DFT results

## an extra Ru atom in hydrogenated amorphous carbon (a-C:H) with 36% H, charge 0, mean over cells
r²SCAN results
remark: not checked against measurements; the glass is a bond-switching model; a saddle is unconfirmed
barrier to migrate 10 Å from its lowest site: 3.59 eV

## interstitial Mg atom in organosilicate glass (SiCOH) with a single methyl group per Si, charge +2, mean over cells
r²SCAN results
remark: not checked against measurements; the glass is a bond-switching model
barrier to migrate 10 Å from its lowest site: 2.15 eV

## Ca-atom interstitial in amorphous SiCN:H film material with hydrogen concentration of 39 at.%, charge 0, mean over cells
HSE06 on r2SCAN geometries results
remark: not checked against measurements; the glass is a bond-switching model; a lower path may be missing
barrier to migrate 10 Å from its lowest site: 2.65 eV

## Cu interstitial in a-LaAlO₃, charge +1, mean over cells
r²SCAN results
remark: not checked against measurements; a learned potential made the glass
barrier to migrate 10 Å from its lowest site: 1.71 eV